Simulation summary

| Crystal | Symmetry | Functional | Conduction-band effective mass [m₀] |
|---|---|---|---|
| Li₄YSc₃Te₈ | C2/m, no. 12 | PBEsol | 0.34 |
| Rb₂CuBr₇ | I4/mmm, no. 139 | PBEsol | 0.16 |